Calculated properties

| Formula | Space group | Functional | net magnetic moment μ [μB/atom] |
|---|---|---|---|
| BaSrScNbO6 | R3, #146 | HSE06 hybrid DFT | 0.00 |
| Lu2BeB2O7 | P-421m | HSE06 hybrid DFT | 0.00 |
| CaZnSbF | P4/nmm, #129 | DFT (PBE) | 0.00 |
| La2BiO2 | I4/mmm | r2SCAN meta-GGA | 0.00 |